{"formula": "AlGaLi2Te4", "sg": "#82", "xc": "r²SCAN", "density [g/cm³]": 4.28, "energy above competing phases [meV/atom]": 1, "cohesive energy [eV/atom]": 3.13}
{"formula": "SbAsOSe2", "sg": "#14", "xc": "r²SCAN+D4", "distance from the holes' edge to the other spin's [eV]": 0.00}